compound; space group; case; theory; remark; result
pristine ruthenium (0001) substrate; -; "N atom (in C8H24N4Ta; bonded to 2 C and Ta; N-C 1.44 Å, N-Ta 2.07 Å) of reacted Ta(NMe2)5 (split into C8H24N4Ta (on Ru) and C2H6N (on Ru)), surface coverage 0.99 nm⁻²"; r²SCAN ΔSCF on r²SCAN+rVV10 geometries; "not checked against measurements; other products may be lower; the hole is probably overscreened in this small cell; a charge-transfer final state, so the main line may lie higher"; "N 1s binding energy plus the adsorbate-free surface's work function, minus the mean 1s binding energy of the inequivalent N atoms bonded to 2 C and Ta in gas-phase Ta(NMe2)5 0.16 eV; final-state (screening) part of the N 1s shift (relative to N bonded to 2 C and Ta in gaseous Ta(NMe2)5, the mean over its unlike such atoms, after adding the adsorbate-free surface's work function) -1.61 eV"
Zr_Sc in Al3Sc(111) (Al/Sc-terminated, site depth 4.9 Å); -; -; BEEF-vdW on rescaled rev-vdW-DF2 geometries; the same calculation in rev-vdW-DF2 missed its lab check on pure metals; substitutional energy of Zr at the Sc site (μ_Zr and μ_Sc from the pure solids) -0.21 eV
amorphous Al2O3 with 7.2 OH per nm²; -; "surface Al atom (bonded to 5 O, and to F of the adsorbate; 2.0 Å below the adsorbate-free surface's top heavy atom) beside intact adsorbed CH3F, coverage 0.90 per nm²"; HSE06 ΔSCF on r²SCAN+rVV10 geometries; "its lab check passed, but had no case like this; one small patch, and a learned potential made the glass; the surface is metastable, as it has a lower form; its calibration, in a metal, may not carry over"; Al 2p3/2 BE (vs. E_vac of the adsorbate-free surface, one-point calibration to experiment) 80.08 eV
gas-phase reaction SiH3(NSi2H6) + H2O → SiH2(NSi2H6)(OH) + H2; -; NSi2H6: disilylamido; CCSD(T)//PBE0-D3(BJ); "not checked against measurements; the barrier from the reactants' complex may be much higher"; single-step enthalpy barrier at 298 K from separated reactants 138.1 kJ mol⁻¹
the reaction Si2H6* → SiH3SiH2* + H* on Si-terminated TaSi2(10-12); -; -; optB88-vdW//rev-vdW-DF2; "not checked against measurements; an adsorbate has partly split"; ΔE of reaction with adsorbates at infinite separation -0.29 eV
As1 Nb1; I41md, tetragonal; unsupported (001) film with a thickness of 0.59 nm, made, thickness: 4 atomic layers, termination: asymmetric (Nb on top), adsorbate: O (ordered, top side only), coverage: 8.3 atoms/nm²; PBEsol on rescaled r²SCAN geometries; this method missed its lab check on elements' work functions; work function Φ averaged over both faces 5.19 eV
the gas-phase dissociative electron attachment e⁻ + SiF(OEt) → SiF⁻ + OEt; -; -; r²SCAN-D4//ωB97X-D3(BJ); "not checked against measurements; a structure keeps a stray imaginary mode"; thermodynamic threshold (T = 0 K) 3.69 eV
a free-standing (011) film of 8 cation layers cut from polar orthorhombic (Pca21) HfO2; -; polar axis c, 1×2 cell, with 3 × (F⁻ added on the positive face and O replaced by F on the negative face) per 74 Å² cell; PBEsol on r²SCAN+rVV10 geometries; "not checked against measurements; includes the effect of the field from its faces' net charge; it may have no barrier to the lower form; only metastable"; "excess energy normalised to surface area, averaged over both sides, taking the crystal and free HF and H2O at 0 K as zero 0.741 J m⁻²; ΔE vs. bulk m-phase (P21/c) and free HF and H2O at 0 K 274.7 meV per cation"
a-Si3N4 with 4.3 NH2/nm² and 4.3 NH/nm²; -; "reaction N-H* + Hf(NMe2)4 → N-Hf(NMe2)3* + HNMe2 (Hf(NMe2)4 = tetrakis(dimethylamido)hafnium) at a full inhibitor layer of dichlorodimethylsilane (bound by SiMe2Cl2 + H* → SiC2H6Cl* + HCl; 2.6 per nm²), 10 Pa gas pressure, 1.16 nm² cell"; transition-state theory on rev-vdW-DF2//r²SCAN+rVV10; "not checked against measurements; its edge-sharing tetrahedra may be unusually reactive; one patch of a glass that a learned potential made; the slab has a lower form; with estimated vibrations"; "Ea(from adsorbed state, 250 °C) in the Arrhenius rate law 1.86 eV; base-10 logarithm of the unimolecular rate constant from the adsorbed state in s⁻¹ at 250 °C -9.4; log10 of the reaction probability per impingement at T = 250 °C -23.3"
Ir; Fm-3m, cubic; Ir-site Ru at the (111) ISF; r²SCAN; this method missed its lab check; Δγ per 1% of sites (dilute random solution estimate) -6.5 mJ/m²
bare Mo(110) versus 4H-SiC(0001), with one H on each top Si atom; -; initial uptake of Mo(CO)6 with no inhibitor, precursor at 10 Pa; transition-state theory on optB88-vdW//r²SCAN+rVV10 (no better than guessing on published processes); "r2SCAN+rVV10 missed its lab check on sticking probabilities; first steps on ideal surfaces, not a film's selectivity; this approach missed its lab check on selectivity; uptake on H-terminated SiC may be too low; uptake on Mo(110) may be too high"; "log10 of the uptake rate on Mo(110) over that on H-terminated SiC (150 °C) 16.7; log10 of the uptake rate on Mo(110) over that on H-terminated SiC (250 °C) 14.0; log10 of the uptake rate on Mo(110) over that on H-terminated SiC (350 °C) 12.1"
fluorine-on-oxygen substitutional defect in amorphous indium-gallium-zinc oxide (In:Ga:Zn molar ratio of 3:1:1); -; site-averaged, Fermi level at the conduction band minimum (n-type limit), ½F2 and ½O2 references; r²SCAN; "a learned potential made the glass; not checked against measurements; the sites that gave a value needn't be typical; some sites trap no further electrons; some of its traps are shallow in r2SCAN, and may ionise in a larger cell"; formation energy in charge state -1 0.78 eV
InGaZnO4 (amorphous); -; "In atom (with a share of the trapped electrons; neighbours O at 2.09, 2.21, 2.28 and 2.36 Å; nearest metal Zn at 2.52 Å; 2.92 Å from the defect) at interstitial H (charge -1; as a hydroxyl; nearest metals Zn at 2.6 Å, Ga at 2.7 Å, In at 2.7 Å, Zn at 2.8 Å and Ga at 2.8 Å)"; HSE06 ΔSCF on r²SCAN geometries; "not checked against measurements; a learned potential made the glass; metals trap two of the electrons, and in HSE06 such forms are almost never as stable as charge +1; without the cell's charged background, about 0.2 eV higher per unit of positive charge"; ΔBE(In 3d) relative to the In mean in the defect-free film -0.32 eV
amorphous In-Ga-Zn oxide (In:Ga:Zn = 10:1:1); -; "O atom (neighbours Ga at 1.85 Å (which has 4 O), In at 2.04 Å (5 O), In at 2.22 Å (5 O); 2.87 Å from the defect) at an O vacancy (charge +2; the missing O was bonded to 3 In; nearest metals In at 2.3 Å, In at 2.5 Å, In at 3.0 Å, In at 3.2 Å and In at 3.5 Å)"; LAK on r²SCAN geometries; "such values missed their lab check; a learned potential made the glass"; "¹⁷O QCC (C_Q) 5.32 MHz; ηQ 0.36"
bixbyite In2O3; -; interstitial Si (Si_i), at the global minimum of its migration energy profile; r²SCAN; not checked against measurements; "Ω_rel for q = +4 with EF at the valence-band maximum 26.7 Å^3; defect relaxation volume in charge state +4 at EF = E_CBM 48.3 Å^3"
beta-Ga2O3; C2/m, monoclinic; Cr-for-Ga substitution (CrGa), charge +1, spin 1, on the Ga site with 6 O at a mean 2.00 Å, about Cs symmetry; PBEsol on HSE06 geometries; -; "total net spin on chromium atoms 1.94 electrons; total net spin on gallium atoms 0.05 electrons; total net spin on oxygen atoms 0.01 electrons"
rutile SnO2; P42/mnm; Se on O's site, in the growth that favours it most, with chemical potentials relative to the elements of -0.37 eV for Se and -2.54 eV for O; r²SCAN with HSE06 band edges; not checked against measurements; "formation energy E_f of the defect with charge +1 for a Fermi level at the top of the valence band 1.95 eV; formation energy E_f of the defect with charge 0 for a Fermi level at the top of the valence band 3.45 eV"
gas-phase reaction SiCl3(OiPr) → SiCl3 + OiPr; -; -; a collision-limit estimate on ωB97M-V//PBE0-D3(BJ); not checked against measurements; "upper limit of log10 k∞ (k∞ in s⁻¹) at 200 °C -35.4; upper limit of log10 k∞ (k∞ in s⁻¹) at 300 °C -25.7; upper limit of log10 k∞ (k∞ in s⁻¹) at 400 °C -18.9"
SiO2 on Si(001) under 1.5% biaxial compression; -; "O atom (bonded to 2 Si at 1.61 to 1.68 Å with an angle of 131°; 3.1 Å from the defect's centre; 1.5 Å into the amorphous SiO2 from the interface) at a Si dangling bond (backed by three Si, a centre of the Pb family) (charge -1; 0.7 Å into the Si from the interface) in a stack"; r²SCAN ΔSCF on HSE06 geometries; "atoms' shifts narrowly missed their lab check; one small model of the interface"; O 1s core-electron binding energy shift (ΔCEBE), zeroed at the interior average of the amorphous SiO2 film without the defect -1.51 eV
α-cristobalite SiO2(101) with 4.9 single Si-OH groups per nm²; -; "reaction O-SiMe3* + Sn(NMe2)4 → O-Sn(NMe2)3* + SiMe3(NMe2) (inhibitor's displacement; following O-H* + SiMe3(NMe2) → O-SiMe3* + HNMe2; the grafted Si is bonded to one O of the surface), cell cross-section 1.63 nm² parallel to the surface"; RPBE//r²SCAN+rVV10; "not checked against measurements; a lower path may exist; includes a rearrangement after desorption"; overall activation energy, largest rise from any state to a later one, with desorption included 3.46 eV
Ruddlesden-Popper form of Ca2HfO4; -; Pbca phase, (001) film at a biaxial misfit strain of -2%, ideal RP parent-cell axes with a ≤ b; r²SCAN+rVV10; not checked against measurements; "lattice parameter along the a axis 3.938 Å; b 3.938 Å; c 12.068 Å; volume per formula unit 93.58 Å^3; average bond angle at the anions bridging octahedra 146.2 °"
D011 Al3Ni; -; r²SCAN geometry, c < a < b setting; HSE06; -; "resistivity–mean free path product for transport along a, constant-λ approximation 18.3 ×10⁻¹⁶ Ω m²; product of bulk resistivity and electron mean free path for current along b, with constant mean free path 12.4 ×10⁻¹⁶ Ω m²; ρλ along the c axis at constant λ 15.8 ×10⁻¹⁶ Ω m²; resistivity-mean free path product ρλ in the constant-λ approximation (from the orientationally averaged conductivity) 15.1 ×10⁻¹⁶ Ω m²"
gas-phase reaction ZnHF → Zn + HF; -; -; ωB97M(2)//PBE0-D3(BJ); not checked against measurements; ΔH_rxn at 298 K 67.0 kJ mol⁻¹
C1 Si1; P63mc, hexagonal; one As atom replacing one Si atom at the (0001)-plane stacking fault SF(4,1), 4H, Zhdanov sequence towards the Si face, q = +1; PBEsol on rescaled r²SCAN geometries (VASP); "not checked against measurements; uncertain by about 0.005 eV from the potential step across the fault"; "energy change on moving the guest from a bulk cubic site on its lower-energy side of the polar fault to the site nearest the fault plane (negative if bound) 0.088 eV; energy change on moving the guest from a bulk cubic site on its lower-energy side of the polar fault to the lowest-energy site near the fault (negative if bound) -0.004 eV"
dissociation of MoOCl3 into MoOCl2 and Cl in the gas phase; -; -; B2GP-PLYP-D3(BJ)//ωB97X-D3(BJ); not checked against measurements; bond dissociation energy at 0 K 3.45 eV
one extra H2O molecule (intact or dissociated into two OH groups) in amorphous In-Ga-Zn-O (In:Ga:Zn = 3:2:1); -; at a site beside a void where it rests at charge 0 as two hydroxyls, with O bonded to Ga at 1.92 Å, In at 2.19 Å, In at 2.40 Å, and O bonded to In at 2.07 Å, In at 2.13 Å, Fermi level at the conduction band minimum, against water vapour; DD-PBE0; "a learned potential made the glass; not checked against measurements, and a related check on crystals missed; without dispersion; one site in one model"; formation energy in charge state 0 -1.21 eV
pristine (100) facet of Cu; -; ordered monolayer of the phosphonic acid C2H7O3P (R-PO(OH)2 → RPO3H* + ½ H2, R = ethyl), packing density 4.51 molecules/nm², 2 per supercell; BEEF-vdW on rev-vdW-DF2 geometries; "this kind of calculation missed its lab check; such changes were mostly too negative"; work-function modification Δϕ due to the coating -1.17 eV
gas-phase reaction e + Sb(OH) → Sb⁺ + OH + 2e; -; -; CCSD(T)//ωB97X-D3(BJ); "not checked against measurements; an atom's spin-orbit lowering may be too small"; thermodynamic threshold (T = 0 K) 11.68 eV
the reaction Ti(N(CH3)2)(NH)* → Ti(NH)* + N(CH3)2* on N/Ti-terminated TiN(100); -; -; harmonic transition-state theory on optB88-vdW//rev-vdW-DF2; "the same calculation in rev-vdW-DF2 missed its lab check on barriers; an earlier saddle may be higher"; "log10 kf(200 °C) in s⁻¹ -4.2; log10 kf(300 °C) in s⁻¹ -1.2; log10 kf(400 °C) in s⁻¹ 0.9; log10(k_rev/s⁻¹) at 300 °C, per site at unit coverages 11.0"
zinc blende GaAs; F-43m, cubic; Mg-for-Ga substitution (MgGa), q = -1, n_def = 1 × 10²⁰ cm⁻³, no scattering by free carriers; HSE06 (partly with r²SCAN force constants) + T-matrix and Boltzmann transport; "the same calculation in r2SCAN missed its lab check on dopants that give free carriers; the defect's scattering is probably a little low"; "κL reduction at 300 K 27 %; defect contribution to the thermal resistivity at 300 K 8.1 m K/kW"
Si(001)-2x1:H; -; "reaction AsH3(g) + H* → AsH2* + H2(g) (exchange with a surface group; the two bonds swap partners) at a surface Ge atom next to Si, cell cross-section 2.36 nm² parallel to the surface"; HSE06-D3(BJ)//r²SCAN+rVV10; not checked against measurements; "adsorption energy of the reactant before it reacts (negative values mean binding) -0.29 eV; reaction energy ΔE, separated reactants → separated products -0.60 eV; reaction energy to the adsorbed product state, referenced to the separated reactants, before desorption -0.66 eV; desorption energy of the volatile product 0.06 eV"
cleavage of the In–Sb bond by H3PO4 in water for the In(OH)2(H2O)-SbH2 cluster model of InSb; -; microsolvated by 3 extra waters, 1 mol/L etchant, metal binds the entering ligand first; LC-ωPBE-D3(BJ)/SMD//B3LYP-D4; "this method missed its lab check; the metal has fewer neighbors than in many solids, so may react far more easily than its film; the metal may hold too few waters; ωB97M-V's barriers on metals are below measured ones"; "Gibbs free energy of activation ΔG‡ at 25 °C for the greatest climb from the reactants or any previously reached minimum 100.2 kJ mol⁻¹; log10 of the Eyring rate constant per bond (s⁻¹) at 25 °C and 1 M etchant -4.8"